{"compound": "antiparallel bilayer of H-WTe2 midway between AbA BaB and AbA CbC stacking", "system": "sites lettered from the bottom, anions in capitals", "method": "LDA", "remark": "not checked against measurements", "energy measured from that of the AbA BaB registry [meV per unit cell]": 54.68, "interlayer distance between facing atomic planes [Å]": 3.571}